| formula | case | functional | remark | result |
|---|---|---|---|---|
| gas-phase reaction AlMe2(OMe) → AlMe(OMe) + Me | - | a collision-limit estimate on ωB97M-V//PBE0-D3(BJ) | not checked against measurements | log₁₀ of the upper-bound high-pressure-limit rate coefficient in s⁻¹ at 200 °C -21.4; log₁₀ of the upper-bound high-pressure-limit rate coefficient in s⁻¹ at 300 °C -14.6; log₁₀ of the upper-bound high-pressure-limit rate coefficient in s⁻¹ at 400 °C -9.8 |
| gas-phase reaction Cu(hfac)2(PH3) → Cu(hfac)2 + PH3 | hfac: hexafluoroacetylacetonato | a collision-limit estimate on PBE0-D3(BJ) | not checked against measurements | log₁₀ of the upper-bound high-pressure-limit rate coefficient in s⁻¹ at 200 °C 12.7 |
| the gas-phase reaction PtI → Pt + I | - | a collision-limit estimate on r2SCAN-D4//PBE0-D3(BJ) | not checked against measurements; spin-orbit coupling is treated only roughly; a ground state's spin is unsure; the program warned about an electronic state | log₁₀ of the upper-bound high-pressure-limit rate coefficient in s⁻¹ at 200 °C -13.0; log₁₀ of the upper-bound high-pressure-limit rate coefficient in s⁻¹ at 300 °C -8.2; log₁₀ of the upper-bound high-pressure-limit rate coefficient in s⁻¹ at 400 °C -4.8 |
| gas-phase reaction AlF3(C2H4) → AlF3 + C2H4 | - | a collision-limit estimate on ωB97M-V//PBE0-D3(BJ) | not checked against measurements | log₁₀ of the upper-bound high-pressure-limit rate coefficient in s⁻¹ at 200 °C 8.9; log₁₀ of the upper-bound high-pressure-limit rate coefficient in s⁻¹ at 300 °C 10.2; log₁₀ of the upper-bound high-pressure-limit rate coefficient in s⁻¹ at 400 °C 11.1 |
| gas-phase reaction ZnHI → ZnI + H | - | a collision-limit estimate on ωB97M-V//PBE0-D3(BJ) | not checked against measurements | log₁₀ of the upper-bound high-pressure-limit rate coefficient in s⁻¹ at 200 °C -19.1; log₁₀ of the upper-bound high-pressure-limit rate coefficient in s⁻¹ at 300 °C -12.9; log₁₀ of the upper-bound high-pressure-limit rate coefficient in s⁻¹ at 400 °C -8.5 |
| gas-phase reaction BiH2(tBu) → BiH2 + tBu | - | a collision-limit estimate on PBE0-D3(BJ) | not checked against measurements | log₁₀ of the upper-bound high-pressure-limit rate coefficient in s⁻¹ at 200 °C 1.1; log₁₀ of the upper-bound high-pressure-limit rate coefficient in s⁻¹ at 300 °C 4.2; log₁₀ of the upper-bound high-pressure-limit rate coefficient in s⁻¹ at 400 °C 6.3 |
| gas-phase reaction CoCp(cod) → CoCp + cod | cod: 1,5-cyclooctadiene | a collision-limit estimate on CCSD(T)//PBE0-D3(BJ) | not checked against measurements; the program warned about an electronic state | log₁₀ of the upper-bound high-pressure-limit rate coefficient in s⁻¹ at 200 °C -17.1; log₁₀ of the upper-bound high-pressure-limit rate coefficient in s⁻¹ at 300 °C -10.6; log₁₀ of the upper-bound high-pressure-limit rate coefficient in s⁻¹ at 400 °C -6.0 |
| gas-phase reaction Bi(SH)3 → Bi(SH)2 + SH | - | a collision-limit estimate on ωB97M(2)//PBE0-D3(BJ) | not checked against measurements | log₁₀ of the upper-bound high-pressure-limit rate coefficient in s⁻¹ at 200 °C -7.5; log₁₀ of the upper-bound high-pressure-limit rate coefficient in s⁻¹ at 300 °C -3.1; log₁₀ of the upper-bound high-pressure-limit rate coefficient in s⁻¹ at 400 °C -0.1 |
| gas-phase reaction MoCp(allyl)(CO)2 → Mo(allyl)(CO)2 + Cp | - | a collision-limit estimate on CCSD(T)//PBE0-D3(BJ) | not checked against measurements; a ground state's spin is unsure | log₁₀ of the upper-bound high-pressure-limit rate coefficient in s⁻¹ at 200 °C -33.4; log₁₀ of the upper-bound high-pressure-limit rate coefficient in s⁻¹ at 300 °C -23.9; log₁₀ of the upper-bound high-pressure-limit rate coefficient in s⁻¹ at 400 °C -17.1 |
| gas-phase reaction Bi(iBu)3 → Bi(iBu)2 + iBu | - | a collision-limit estimate on r2SCAN-D4//PBE0-D3(BJ) | not checked against measurements | log₁₀ of the upper-bound high-pressure-limit rate coefficient in s⁻¹ at 200 °C 0.4; log₁₀ of the upper-bound high-pressure-limit rate coefficient in s⁻¹ at 300 °C 4.0; log₁₀ of the upper-bound high-pressure-limit rate coefficient in s⁻¹ at 400 °C 6.5 |
| gas-phase reaction InMe2Ph → InMe2 + Ph | - | a collision-limit estimate on ωB97M(2)//PBE0-D3(BJ) | not checked against measurements | log₁₀ of the upper-bound high-pressure-limit rate coefficient in s⁻¹ at 200 °C -16.0; log₁₀ of the upper-bound high-pressure-limit rate coefficient in s⁻¹ at 300 °C -9.8; log₁₀ of the upper-bound high-pressure-limit rate coefficient in s⁻¹ at 400 °C -5.5 |
| gas-phase reaction LaCp2(OEt) → LaCp2 + OEt | - | a collision-limit estimate on PBE0-D3(BJ) | not checked against measurements | log₁₀ of the upper-bound high-pressure-limit rate coefficient in s⁻¹ at 200 °C -31.1; log₁₀ of the upper-bound high-pressure-limit rate coefficient in s⁻¹ at 300 °C -22.5; log₁₀ of the upper-bound high-pressure-limit rate coefficient in s⁻¹ at 400 °C -16.4 |
| gas-phase reaction Zr(SiH3)(NMe2)3 → Zr(NMe2)3 + SiH3 | - | a collision-limit estimate on ωB97M(2)//PBE0-D3(BJ) | not checked against measurements | log₁₀ of the upper-bound high-pressure-limit rate coefficient in s⁻¹ at 200 °C -12.8; log₁₀ of the upper-bound high-pressure-limit rate coefficient in s⁻¹ at 300 °C -7.4; log₁₀ of the upper-bound high-pressure-limit rate coefficient in s⁻¹ at 400 °C -3.6 |
| the gas-phase reaction WCl5(OMe) → WCl5 + OMe | - | a collision-limit estimate on PBE0-D3(BJ) | not checked against measurements; spin-orbit coupling is treated only roughly | log₁₀ of the upper-bound high-pressure-limit rate coefficient in s⁻¹ at 200 °C -9.4; log₁₀ of the upper-bound high-pressure-limit rate coefficient in s⁻¹ at 300 °C -4.5; log₁₀ of the upper-bound high-pressure-limit rate coefficient in s⁻¹ at 400 °C -1.1 |
| gas-phase reaction MoBr2 → MoBr + Br | - | a collision-limit estimate on CCSD(T)//PBE0-D3(BJ) | not checked against measurements | log₁₀ of the upper-bound high-pressure-limit rate coefficient in s⁻¹ at 200 °C -19.8; log₁₀ of the upper-bound high-pressure-limit rate coefficient in s⁻¹ at 300 °C -13.6; log₁₀ of the upper-bound high-pressure-limit rate coefficient in s⁻¹ at 400 °C -9.3 |
| gas-phase reaction TiCp(OH)3 → TiCp(OH)2 + OH | - | a collision-limit estimate on CCSD(T)//PBE0-D3(BJ) | not checked against measurements | log₁₀ of the upper-bound high-pressure-limit rate coefficient in s⁻¹ at 200 °C -25.7; log₁₀ of the upper-bound high-pressure-limit rate coefficient in s⁻¹ at 300 °C -18.1; log₁₀ of the upper-bound high-pressure-limit rate coefficient in s⁻¹ at 400 °C -12.8 |
| gas-phase reaction Co(tfac)2 → Co(tfac) + tfac | tfac: trifluoroacetylacetonato | a collision-limit estimate on r2SCAN-D4//PBE0-D3(BJ) | not checked against measurements | log₁₀ of the upper-bound high-pressure-limit rate coefficient in s⁻¹ at 200 °C -27.6; log₁₀ of the upper-bound high-pressure-limit rate coefficient in s⁻¹ at 300 °C -19.1; log₁₀ of the upper-bound high-pressure-limit rate coefficient in s⁻¹ at 400 °C -13.2 |
| gas-phase reaction MoBr3 → MoBr2 + Br | - | a collision-limit estimate on r2SCAN-D4//PBE0-D3(BJ) | not checked against measurements | log₁₀ of the upper-bound high-pressure-limit rate coefficient in s⁻¹ at 200 °C -19.5; log₁₀ of the upper-bound high-pressure-limit rate coefficient in s⁻¹ at 300 °C -13.1; log₁₀ of the upper-bound high-pressure-limit rate coefficient in s⁻¹ at 400 °C -8.7 |
| the gas-phase reaction SiMe3(NEt2) → SiMe3 + NEt2 | - | a collision-limit estimate on r2SCAN-D4//PBE0-D3(BJ) | not checked against measurements | log₁₀ of the upper-bound high-pressure-limit rate coefficient in s⁻¹ at 200 °C -19.5; log₁₀ of the upper-bound high-pressure-limit rate coefficient in s⁻¹ at 300 °C -12.6; log₁₀ of the upper-bound high-pressure-limit rate coefficient in s⁻¹ at 400 °C -7.9 |
| gas-phase reaction MoO(NH2)4 → MoO(NH2)3 + NH2 | - | a collision-limit estimate on CCSD(T)//PBE0-D3(BJ) | not checked against measurements | log₁₀ of the upper-bound high-pressure-limit rate coefficient in s⁻¹ at 200 °C -4.5; log₁₀ of the upper-bound high-pressure-limit rate coefficient in s⁻¹ at 300 °C -0.3; log₁₀ of the upper-bound high-pressure-limit rate coefficient in s⁻¹ at 400 °C 2.6 |
| gas-phase reaction SeMe(NHtBu) → SeMe + NHtBu | - | a collision-limit estimate on ωB97M-V//PBE0-D3(BJ) | not checked against measurements | log₁₀ of the upper-bound high-pressure-limit rate coefficient in s⁻¹ at 200 °C -5.5; log₁₀ of the upper-bound high-pressure-limit rate coefficient in s⁻¹ at 300 °C -1.2; log₁₀ of the upper-bound high-pressure-limit rate coefficient in s⁻¹ at 400 °C 1.8 |
| gas-phase reaction SnF4(SMe2) → SnF4 + Me2S | - | a collision-limit estimate on ωB97M-V//PBE0-D3(BJ) | not checked against measurements | log₁₀ of the upper-bound high-pressure-limit rate coefficient in s⁻¹ at 200 °C 7.4; log₁₀ of the upper-bound high-pressure-limit rate coefficient in s⁻¹ at 300 °C 9.2; log₁₀ of the upper-bound high-pressure-limit rate coefficient in s⁻¹ at 400 °C 10.4 |
| gas-phase reaction BMeCl2 → BCl2 + Me | - | a collision-limit estimate on PBE0-D3(BJ) | not checked against measurements | log₁₀ of the upper-bound high-pressure-limit rate coefficient in s⁻¹ at 200 °C -29.4; log₁₀ of the upper-bound high-pressure-limit rate coefficient in s⁻¹ at 300 °C -21.1; log₁₀ of the upper-bound high-pressure-limit rate coefficient in s⁻¹ at 400 °C -15.2 |
| the gas-phase reaction GaMe2(hmds) → GaMe2 + hmds | hmds: bis(trimethylsilyl)amido | a collision-limit estimate on PBE0-D3(BJ) | not checked against measurements | log₁₀ of the upper-bound high-pressure-limit rate coefficient in s⁻¹ at 200 °C -22.1; log₁₀ of the upper-bound high-pressure-limit rate coefficient in s⁻¹ at 300 °C -14.7; log₁₀ of the upper-bound high-pressure-limit rate coefficient in s⁻¹ at 400 °C -9.5 |
| gas-phase reaction InCl2(OSiH3) → InCl(OSiH3) + Cl | - | a collision-limit estimate on CCSD(T)//PBE0-D3(BJ) | not checked against measurements | log₁₀ of the upper-bound high-pressure-limit rate coefficient in s⁻¹ at 200 °C -22.3; log₁₀ of the upper-bound high-pressure-limit rate coefficient in s⁻¹ at 300 °C -15.5; log₁₀ of the upper-bound high-pressure-limit rate coefficient in s⁻¹ at 400 °C -10.6 |
| the gas-phase reaction Zr(OMe)4(OH2) → Zr(OMe)4 + H2O | - | a collision-limit estimate on ωB97M(2)//PBE0-D3(BJ) | not checked against measurements | log₁₀ of the upper-bound high-pressure-limit rate coefficient in s⁻¹ at 200 °C 12.2; log₁₀ of the upper-bound high-pressure-limit rate coefficient in s⁻¹ at 300 °C 12.9 |
| gas-phase reaction Cr(CO)5(PEt3) → Cr(CO)5 + PEt3 | - | a collision-limit estimate on ωB97M(2)//PBE0-D3(BJ) | not checked against measurements | log₁₀ of the upper-bound high-pressure-limit rate coefficient in s⁻¹ at 200 °C -6.2; log₁₀ of the upper-bound high-pressure-limit rate coefficient in s⁻¹ at 300 °C -1.6; log₁₀ of the upper-bound high-pressure-limit rate coefficient in s⁻¹ at 400 °C 1.6 |
| gas-phase reaction WH6 → WH5 + H | - | a collision-limit estimate on PBE0-D3(BJ) | not checked against measurements | log₁₀ of the upper-bound high-pressure-limit rate coefficient in s⁻¹ at 200 °C -11.6; log₁₀ of the upper-bound high-pressure-limit rate coefficient in s⁻¹ at 300 °C -6.5; log₁₀ of the upper-bound high-pressure-limit rate coefficient in s⁻¹ at 400 °C -2.9 |
| gas-phase reaction Si(NMe2)3(iPr-amd) → Si(NMe2)3 + iPr-amd | iPr-amd: N,N'-diisopropylacetamidinato | a collision-limit estimate on PBE0-D3(BJ) | not checked against measurements | log₁₀ of the upper-bound high-pressure-limit rate coefficient in s⁻¹ at 200 °C -19.4; log₁₀ of the upper-bound high-pressure-limit rate coefficient in s⁻¹ at 300 °C -12.1; log₁₀ of the upper-bound high-pressure-limit rate coefficient in s⁻¹ at 400 °C -7.0 |
| gas-phase reaction [Mg(NH2)2]2 → 2 Mg(NH2)2 | - | a collision-limit estimate on ωB97M-V//PBE0-D3(BJ) | not checked against measurements | log₁₀ of the upper-bound high-pressure-limit rate coefficient in s⁻¹ at 200 °C -8.8; log₁₀ of the upper-bound high-pressure-limit rate coefficient in s⁻¹ at 300 °C -3.9; log₁₀ of the upper-bound high-pressure-limit rate coefficient in s⁻¹ at 400 °C -0.5 |
| gas-phase reaction CoCp(CO)(OH2) → CoCp(OH2) + CO | - | a collision-limit estimate on PBE0-D3(BJ) | not checked against measurements; a ground state's spin is unsure | log₁₀ of the upper-bound high-pressure-limit rate coefficient in s⁻¹ at 200 °C 0.9; log₁₀ of the upper-bound high-pressure-limit rate coefficient in s⁻¹ at 300 °C 3.8; log₁₀ of the upper-bound high-pressure-limit rate coefficient in s⁻¹ at 400 °C 5.8 |
| gas-phase reaction ZrCl3(OEt) → ZrCl2(OEt) + Cl | - | a collision-limit estimate on ωB97M(2)//PBE0-D3(BJ) | not checked against measurements | log₁₀ of the upper-bound high-pressure-limit rate coefficient in s⁻¹ at 200 °C -35.8; log₁₀ of the upper-bound high-pressure-limit rate coefficient in s⁻¹ at 300 °C -26.4; log₁₀ of the upper-bound high-pressure-limit rate coefficient in s⁻¹ at 400 °C -19.9 |